Simulation summary

With r²SCAN+U, we obtain for Li2FeIn(P2O7)2 (P1, #1) a Néel temperature of 1.9 K, a TMF of 5.4 K, a Curie–Weiss θ of -5.4 K, a magnon band width of 0.55 meV, a maximum magnon propagation speed of 0.40 km s⁻¹ and a lowest spin-wave speed c_min of 0.10 km s⁻¹.
With DFT (r2SCAN), we obtain for RaLa2MnS5 (I4/mcm, #140) a Néel temperature of 65 K, a TMF of 90 K, a Curie–Weiss θ of -88 K, a magnon band width of 9.5 meV, a maximum magnon propagation speed of 7.1 km s⁻¹ and a lowest spin-wave speed c_min of 4.2 km s⁻¹.